| crystal | case | functional | remark | transition-state energy relative to the separately adsorbed reactants [eV] |
|---|---|---|---|---|
| Ir(acac)3* + O* → Ir(CH3C(O)CC(CH3)O)(acac)2* + OH* on Ir(111) | acac: acetylacetonate | rev-vdW-DF2 | this method missed its lab check; the barrier may be far too high, as the path may not begin at the reactant's lowest pose | 1.43 |
| surface step N(CH3)2* + N2H4* → HN(CH3)2* + NH2NH* on the N/Ti-terminated (100) face of TiN | - | RPBE//rev-vdW-DF2 | a lower minimum lies just before the saddle; the top lies below the separated reactants or products | -0.22 |